Simulation summary

PrBi2O4Cl (space group P4/mmm, No. 123) was studied in r2SCAN+rVV10, where its density equals 7.87 g/cm³ and its energy above competing phases equals -56 meV/atom. Nb4SiC2 (space group Cmcm, No. 63) was studied in r2SCAN+DMFT at 600 K with a fixed double counting, where its magnetic ions' share of the states at the poorer edge of the gap by DMFT, taken as 0 if there is no gap or a wide band sets it equals 0.00 %.